crystal; space group; system; theory; remark; result
triclinic GaPO3S; P1, #1; -; r²SCAN; without LO-TO splitting; highest optical phonon frequency at Γ 1060 cm⁻¹
triclinic Ni3Mo2O8(SeO3); P-1, #2; -; r2SCAN+U and HSE06; -; ε(0) 9
monoclinic AgPO4; C2/c, #15; -; r²SCAN; -; "ΔE_hull 47 meV atom⁻¹; energy of cohesion 4.33 eV atom⁻¹; D_calc 4.09 g/cc"
monoclinic La5V2O12; C2, #5; at T = 300 K; r2SCAN+U; -; "median mean free path Λ of thermal energy carriers 18 nm; median v_g of heat-carrying phonons 2.8 km s⁻¹; median τ of heat-carrying phonons 6.2 ps"
monoclinic ThPo2Br2; C2/m, #12; -; r2SCAN+rVV10; -; "vib. free energy (50 K) 14 meV atom⁻¹; vib. free energy (100 K) 5 meV atom⁻¹; vib. free energy (200 K) -29 meV atom⁻¹; vib. free energy (298 K) -75 meV atom⁻¹; vib. free energy (600 K) -261 meV atom⁻¹; vib. free energy (1000 K) -567 meV atom⁻¹"
monoclinic Ag2Al2Te3S; C2, #5; holes; HSE06 + spin-orbit coupling; -; "largest ratio of power factor to scattering time at 300 K 13 ×10¹⁰ W/(m K² s); largest ratio of power factor to scattering time at 600 K 26 ×10¹⁰ W/(m K² s); largest ratio of power factor to scattering time at 900 K 32 ×10¹⁰ W/(m K² s)"
chalcopyrite cadmium germanium phosphide; I-42d, #122; -; r²SCAN; -; "large-polaron binding energy for holes 6 meV; Fröhlich binding energy for electrons 4 meV"
orthorhombic K2NaAlP2; Ibam, #72; at T = 300 K; r2SCAN+rVV10; -; "phonon thermal conductivity (κ_ph) 3.0 W/(m K); monoisotopic lattice thermal conductivity 3.0 W/(m K); lattice thermal conductivity including grain-boundary scattering (100 nm grains) 2.2 W/(m K); phonon thermal diffusivity 2.0 mm²/s; constant-volume heat capacity 1.54 MJ/(m³ K); anharmonic phonon linewidth as a percentage of phonon frequency (weighted by heat capacity) 1.7"
hexagonal potassium nonahydridorhenate (K2ReH9); P-62m, #189; holes; HSE06 + spin-orbit coupling; The holes are so heavy that they may hop rather than move in bands, which the calculation assumes; "900 K Seebeck coefficient when doped to 1e+18 carriers per cubic centimeter 797 uV/K; 900 K Seebeck coefficient when doped to 1e+19 carriers per cubic centimeter 598 uV/K; 900 K Seebeck coefficient when doped to 1e+20 carriers per cubic centimeter 400 uV/K; 900 K Seebeck coefficient when doped to 1e+21 carriers per cubic centimeter 202 uV/K"
triclinic Cu2ZnSnSe3S; P1, #1; electrons; r2SCAN + spin-orbit coupling; The undoped crystal's own electrons and holes change the coefficient by 10 μV/K or more up to 10¹⁸ per cm³ at 600 K and up to 10¹⁹ at 900 K, and the second set's often at heavier doping and lower temperature too. Those values hang on the gap, and on giving electrons and holes the same relaxation time. r2SCAN usually makes a gap too narrow. HSE06 gives these bands a gap of 0.86 eV; "300 K Seebeck coefficient when doped to 1e+18 carriers per cubic centimeter -156 uV/K; 300 K Seebeck coefficient when doped to 1e+19 carriers per cubic centimeter -58 uV/K; 300 K Seebeck coefficient when doped to 1e+20 carriers per cubic centimeter -60 uV/K"
triclinic NiV3O8; P1, #1; at T = 300 K; r2SCAN+U; -; "frequency at 50% cumulative lattice thermal conductivity 67 cm⁻¹; frequency at 90% cumulative lattice thermal conductivity 194 cm⁻¹"
cubic Rb2NaRhF6; Fm-3m, #225; -; r²SCAN; -; "vib. free energy (50 K) 43 meV atom⁻¹; vib. free energy (100 K) 39 meV atom⁻¹; vib. free energy (200 K) 23 meV atom⁻¹; vib. free energy (298 K) -3 meV atom⁻¹; vib. free energy (600 K) -123 meV atom⁻¹; vib. free energy (1000 K) -341 meV atom⁻¹"
monoclinic potassium hydrogen disulfate (KHS2O7); P21/c, #14; -; r²SCAN; -; "Fröhlich coupling constant α for electrons 3.96; electron polaron binding energy 192 meV; effective mass of the electron polaron 1.7 m_0; hole Fröhlich coupling constant 24.7; effective LO phonon energy ħω_LO 46 meV"
CuAu-ordered Ga2AsP; -; -; r²SCAN; -; "mean static relative permittivity ε_s 12.3; average polar phonon energy 43 meV; mean phonon frequency 27 meV"
trigonal PtP2O6F2; P-3, #147; holes; HSE06 + spin-orbit coupling; The holes are so heavy that they may hop rather than move in bands, which the calculation assumes; "300 K Seebeck coefficient when doped to 1e+18 carriers per cubic centimeter 844 uV/K; 300 K Seebeck coefficient when doped to 1e+19 carriers per cubic centimeter 646 uV/K; 300 K Seebeck coefficient when doped to 1e+20 carriers per cubic centimeter 448 uV/K; 300 K Seebeck coefficient when doped to 1e+21 carriers per cubic centimeter 249 uV/K"
rhombohedral AsP; R-3m, #166; at T = 600 K; r2SCAN+rVV10; -; "50% thermal conductivity accumulation frequency at 100 nm grain size 98 cm⁻¹; 90% thermal conductivity accumulation frequency at 100 nm grain size 148 cm⁻¹"